Calculations on Nb substituting for Ta (site 3 of 3) in Ta3WO6 in R3 (1 in 12) with r2SCAN+D3(BJ) (remark: doubtful: the cells may differ in a second way, such as a distortion that only some of them made, so their differences needn't come from the stated change) yield a near-Fermi-level density of states (DOS, window half-width ≈ 0.4 eV) of 0.280 states/eV per atom. Calculations on Ni2AlO4 in I41/amd with r2SCAN+rVV10 yield a near-Fermi-level density of states (DOS, window half-width ≈ 0.4 eV) of 0.426 states/eV per atom, a spin polarization near EF of 91.46 % and a maximum site-projected spin moment of 1.370 μ_B. With r2SCAN+D3(BJ)-ATM+SOC, we obtain for the point defect Sn_Ga in CaZn3Ga in I4mm (1/5 substitution) a near-Fermi-level density of states (DOS, window half-width ≈ 0.4 eV) of 0.367 states/eV per atom. Calculations on a vanadium dopant on a tantalum site in Ta2PdS6 in C2/m (x_V = 25%) with r2SCAN+D3(BJ) yield a near-Fermi-level density of states (DOS, window half-width ≈ 0.4 eV) of 0.141 states/eV per atom. With vdW-DF-cx, we obtain for the point defect C_O in NaPt3O4 in Pm-3n (1/16 substitution) a near-Fermi-level density of states (DOS, window half-width ≈ 0.4 eV) of 0.250 states/eV per atom. With DFT (PBEsol), we obtain for the point defect Ir_W in tungsten monoboride in C2/c (1/14 substitution) a near-Fermi-level density of states (DOS, window half-width ≈ 0.4 eV) of 0.389 states/eV per atom. Calculations on Ir4CoAl5 in P4/mmm with DFT (PBEsol) yield a near-Fermi-level density of states (DOS, window half-width ≈ 0.4 eV) of 0.277 states/eV per atom, a spin polarization near EF of 5.08 % and a maximum site-projected spin moment of 0.365 μ_B. Calculations on the point defect v_S[0] (site 2 of 2) in Ta6CoC3S6 in C2/m (supercell of 32 atoms) with DFT (PBEsol) yield a near-Fermi-level density of states (DOS, window half-width ≈ 0.4 eV) of 0.353 states/eV per atom, a spin polarization near EF of -2.38 %, a M_tot per cell of 1.465 μ_B and a maximum site-projected spin moment of 1.259 μ_B. Calculations on the point defect Mn_Al (6-fold site) in delta-Al3Ni2 in P-3m1 (1/18 substitution) with hybrid DFT (HSE06) yield a near-Fermi-level density of states (DOS, window half-width ≈ 0.4 eV) of 0.236 states/eV per atom, a spin polarization near EF of 1.92 %, a M_tot per cell of 4.783 μ_B and a maximum site-projected spin moment of 4.205 μ_B. Calculations on Y2PtAl6Ge4 in R-3m with hybrid DFT (HSE06) yield a near-Fermi-level density of states (DOS, window half-width ≈ 0.4 eV) of 0.183 states/eV per atom. Calculations on TaRe3S4Te4 in R3m with HSEsol yield a near-Fermi-level density of states (DOS, window half-width ≈ 0.4 eV) of 0.288 states/eV per atom. With r2SCAN+SOC, we obtain for La substituting for Sr (14-fold site) in Sr3Mg2 in P4/mbm (1 in 24) a near-Fermi-level density of states (DOS, window half-width ≈ 0.4 eV) of 1.018 states/eV per atom. With DFT (r2SCAN), we obtain for ordered Sn0.5Si3Ge2.5C in R3m a near-Fermi-level density of states (DOS, window half-width ≈ 0.4 eV) of 0.054 states/eV per atom. Calculations on the point defect Ga_Ir in tetragonal VIr (x_Ga = 6.25%) with DFT (r2SCAN) yield a near-Fermi-level density of states (DOS, window half-width ≈ 0.4 eV) of 0.898 states/eV per atom. Calculations on O substituting for N (next to 4 Ti and 2 Zr) in ZrTi2MoN2 in P2/m (1 in 8) with DFT (PBEsol) yield a near-Fermi-level density of states (DOS, window half-width ≈ 0.4 eV) of 0.514 states/eV per atom. With DFT (PBEsol), we obtain for Y3Pd12Ag in P4/mmm a near-Fermi-level density of states (DOS, window half-width ≈ 0.4 eV) of 0.710 states/eV per atom. Calculations on the point defect B_C in Ti2RhC in R-3m (1/7 substitution) with r2SCAN+SOC yield a near-Fermi-level density of states (DOS, window half-width ≈ 0.4 eV) of 0.649 states/eV per atom. Calculations on the point defect Sb_Se (site 3 of 4) in ordered HfS0.8Se0.8Te0.4 in Cm (1/8 substitution) with rVV10 yield a near-Fermi-level density of states (DOS, window half-width ≈ 0.4 eV) of 0.185 states/eV per atom. With DFT (r2SCAN), we obtain for the point defect Al_Ge[0] in CaAl3Ge in P1 (supercell of 25 atoms) a near-Fermi-level density of states (DOS, window half-width ≈ 0.4 eV) of 0.377 states/eV per atom. Calculations on the point defect Ga_Pt (site 3 of 5) in RuPt12Pd3 in P4/mmm (1/24 substitution) with DFT (PBEsol) yield a near-Fermi-level density of states (DOS, window half-width ≈ 0.4 eV) of 1.365 states/eV per atom. With hybrid DFT (HSE06), we obtain for the point defect v_Pd[0] (next to 5 In and 7 Pd) in Pd2In in C2/m (supercell of 36 atoms) a near-Fermi-level density of states (DOS, window half-width ≈ 0.4 eV) of 0.257 states/eV per atom. Calculations on LiUFe4P4 in Cmmm with PBEsol+SOC yield a near-Fermi-level density of states (DOS, window half-width ≈ 0.4 eV) of 0.846 states/eV per atom. Calculations on TiAl2 in C2/m with rMS-RPBEl yield a near-Fermi-level density of states (DOS, window half-width ≈ 0.4 eV) of 0.456 states/eV per atom. With HSEsol, we obtain for the point defect Zr_Hf in Hf2NbPd9 in P4/mmm (1/4 substitution) a near-Fermi-level density of states (DOS, window half-width ≈ 0.4 eV) of 0.560 states/eV per atom.